tetragonal F5PdRb2 in P4/mmm, tetragonal / rev-vdW-DF2 / density of states within about 0.4 eV of the Fermi energy 0.085 states/eV per atom
orthorhombic Al4InN5 in Imm2, orthorhombic, neutral interstitial Al (Al_i), 50-atom cell, from the pure elements / GGA-PBEsol / formation energy E_f 4.75 eV
orthorhombic MoN3Ta2 in Pmc21, orthorhombic, neutral N vacancy (V_N) (next to 2 Mo and 3 Ta), 24-atom cell, from the pure elements / GGA-PBEsol / formation energy E_f 2.05 eV
trigonal AlAsInSb in P3m1, trigonal, neutral antisite As on the Sb sublattice (As_Sb) (next to 4 In), 32-atom cell / HSE06 / calculated widest band gap in the vicinity of the Fermi level 0.435 eV / calculated ε(lowest unoccupied) − ε(highest occupied) 0.435 eV
orthorhombic Cd5STe4 in Imm2, orthorhombic, (100) slab, 9.0 Å film / HISS / calculated energy band gap 2.57 eV
cubic Ni3Rh in Pm-3m, cubic, (111) slab, 8.2 Å film / r²SCAN+rVV10 / electron spin polarization in an energy window around E_F -78.90 % / max. atomic spin moment m_s 1.001 μ_B
orthorhombic indium(III) oxide in Pbcn, orthorhombic / GGA-PBEsol / calculated energy band gap 0.89 eV; vs expt.: In2O3 (Ia-3): optical gap 3.7 eV
hexagonal Co2IrNi in P-6m2, hexagonal, (11-20) slab, 3.9 Å film / HSE03 / WF 4.37 eV